[PBEsol + Landauer transport] asymmetric Σ75 boundary between bcc W grains with (3 -4 0) and (2 -11 10) boundary planes, misorientation 52.2°, with an interstitial C atom, site ranked 2 of 135 from the most stable by a learned potential, 0.66 solute atoms per nm² (remark: the same calculation in r2SCAN missed its lab check on pure metals' clean boundaries): additional specific resistance due to the solute = -0.003 fΩ m², area-specific resistance = 1.47 fΩ m², electron reflection coefficient R (mean), (3 -4 0) side incidence = 56.5 %, electron reflection coefficient R (mean), (2 -11 10) side incidence = 57.1 %, specific Landauer conductance (per unit area) = 0.3856 ×10¹⁵ S/m²
[PBEsol + Landauer transport] Al-decorated Σ3(112)/[1-10] STGB in fcc-Ir, substituting for Ir, 5.52 solute atoms per nm² (remark: the same calculation in r2SCAN missed its lab check on pure metals' clean boundaries; may not be converged): additional specific resistance due to the solute = 0.183 fΩ m², area-specific resistance = 0.745 fΩ m², 1 − T̄ (T̄ = mean electron transmission probability) = 60.0 %, specific Landauer conductance (per unit area) = 0.8051 ×10¹⁵ S/m²
[r²SCAN + Landauer transport] oxygen at the Σ5 [001](310) symmetrical tilt grain boundary in fcc rhodium, interstitial, 1.09 solute atoms per nm² (remark: this method missed its lab check on pure metals' clean boundaries; may not be converged): additional specific resistance due to the solute = 0.001 fΩ m², area-specific resistance = 0.526 fΩ m², 1 − T̄ (T̄ = mean electron transmission probability) = 55.4 %, specific Landauer conductance (per unit area) = 1.054 ×10¹⁵ S/m²
[PBEsol + Landauer transport] interstitial nitrogen impurity at the [001]-axis Σ5 (310) symmetric tilt boundary in Cu3Au-type Al3Sc, 0.95 solute atoms per nm² (remark: the same calculation in r2SCAN missed its lab check on pure metals' clean boundaries; may not be converged): additional specific resistance due to the solute = 0.080 fΩ m², area-specific resistance = 1.84 fΩ m², 1 − T̄ (T̄ = mean electron transmission probability) = 51.6 %, specific Landauer conductance (per unit area) = 0.2812 ×10¹⁵ S/m²